First-principles data

CaLuCuSe₂S (Cmcm) by r2SCAN → V/N 21.4 Å^3/atom
WNi₄Ir (F4̄3m) by r2SCAN → NN Ni–Ni separation 2.31 Å, NN Ni–Ir separation 2.71 Å, NN W–Ni separation 2.71 Å
Fe(H₂PO₄)₃ (R3̄c) by r2SCAN+U → Vzz(Fe) -1.26 ×10²¹ V/m², electric field gradient asymmetry η at the iron nucleus 0.00, Vzz(H) 3.89 ×10²¹ V/m², electric field gradient asymmetry η at the hydrogen nucleus 0.08, size of the H NMR quadrupolar coupling CQ 0.269 MHz, highest H NQR frequency 0.207 MHz
NiClF3 (P1) by r2SCAN+U+rVV10 → NN Ni–F separation 1.81 Å, NN Cl–Cl separation 1.95 Å
Sr₈SbP₄ (C2/m) by r2SCAN+rVV10 → rigidity modulus 10.6 GPa, Young's modulus E 27.5 GPa, Poisson coefficient 0.29, mass per unit volume 2.96 g cm⁻³, K 21.1 GPa, universal anisotropy index A^U 0.75
Nb₆MnFe (I4/mmm) by r2SCAN → logarithmic volume derivative of the magnetic moment 2.66, K 142 GPa
Cs2NaYAt6 (Fm-3m) by r2SCAN shifted to the HSE06 gap+SOC → refractive index extrapolated to infinite wavelength 2.05, ε∞ 4.22, real part of the complex refractive index at 589 nm 2.19, Abbe no. 9.0, E_onset (direct absorption, α = 1/μm) 3.05 eV, calculated offset of the absorption onset above the band gap 0.02 eV
CdH₂SCl₂ (Cmc2₁) by r2SCAN+rVV10 → size of the Cl NMR quadrupolar coupling CQ 16.0 MHz, highest Cl NQR frequency 8.15 MHz
CoRhGe₂ (Pmc2₁) by r2SCAN → average Bader volume of Co 11.9 Å3, average Bader volume of Rh 16.2 Å3, average Bader volume of Ge 14.0 Å3
Ta₂Ru₅ZnB₂ (P4/mbm) by r2SCAN → ⟨q_Bader⟩(Ta) 1.48 e, ⟨q_Bader⟩(Ru) -0.53 e, ⟨q_Bader⟩(Zn) 0.22 e, ⟨q_Bader⟩(B) -0.26 e
Sr₂RhZn₄Ga₃ (P4̄m2) by r2SCAN → ρλ product along the least favorable axis 47.8 ×10⁻¹⁶ Ω m²
Sc₂AgGa₂ (C2/m) by r2SCAN → absorption cross section per unit volume of a small sphere in water from 400 to 700 nm 21 μm²/μm³, absorption cross section per unit volume of a small sphere in water from 700 to 1350 nm 6.3 μm²/μm³
Y3PdSe2 (Fddd) by r2SCAN → average Bader volume of Y 16.1 Å3, average Bader volume of Pd 33.8 Å3, average Bader volume of Se 32.2 Å3
Rb3MoF6 (P21/c) by r2SCAN+U → 4p orbital population per Rb atom (occupied states) 6.0, Rb 4p-band center vs. VBM (occupied states) -9.89 eV, 4d orbital population per Mo atom (occupied states) 3.9, Mo 4d-band center vs. VBM (occupied states) -2.36 eV, 2p orbital population per F atom (occupied states) 5.7, F 2p-band center vs. VBM (occupied states) -4.00 eV
Ba₃Sb₂O₆ (C2/m) by HSE06 → calculated energy gap 2.04 eV
In₂Nb₃S₆ (R32) by r2SCAN+rVV10 → elastic stiffness constant C11 151 GPa, elastic stiffness constant C12 39.6 GPa, elastic stiffness constant C13 9.6 GPa, elastic stiffness constant C33 27.5 GPa, elastic stiffness constant C44 16.6 GPa, elastic stiffness constant C14 0.9 GPa